crystal & symmetry & functional & remark & heat of formation [eV atom⁻¹] \\
\hline
MgCd$_5$S$_2$Te$_4$ & P3m1, trigonal & SOGGA & - & -0.45 \\
V2CO & I41/amd & GGA-PBEsol & - & -1.18 \\
In$_2$AlPAs$_2$ & P3m1, trigonal & GGA-PBEsol & - & -0.27 \\
Pb$_2$CuO$_2$F$_2$ & I4/mmm, tetragonal & GGA-PBEsol & - & -1.44 \\
TiNiSi & C2/m, monoclinic & r²SCAN & - & -0.73 \\
Sc$_2$Hf$_2$O$_7$ & C2/m, monoclinic & r²SCAN & - & -3.67 \\
CaAgBi & F$\bar{4}$3m, cubic & vdW-DF-cx & - & -0.54 \\
CsMg4PAs2 & P4/mmm & GGA-PBEsol & - & -0.66 \\
Ir$_3$Ga$_2$Al & P4/mmm, tetragonal & PET-OMAD-S (machine-learned potential) & - & -0.57 \\
V$_3$Mo$_3$Au$_2$ & R32, rhombohedral & PET-OMat-S (machine-learned potential) & - & 0.02 \\
Ga$_4$BP$_5$ & I$\bar{4}$, tetragonal & GGA-PBEsol & - & -0.35 \\
Cu$_2$MgSiSe$_2$Te$_2$ & C2, monoclinic & mBEEF & doubtful: it includes the strain energy of another functional's geometry & -0.45 \\